First-principles data

formula	space group	functional	remark	bulk modulus K [GPa]
Cu2HgSnSe3S	Cm	MACE-MPA-0 (machine-learned potential)	-	52
Cr3Si-type PtTi3	-	HSE06	-	176
Ni3Pd2	R-3m, #166	PBEsol	-	213
Au2Ni3CoMn2N	Fmm2, #42	SevenNet-l3i5 (machine-learned potential)	doubtful: it relaxed to a cell whose proportions differ from the given one's by over 8%	129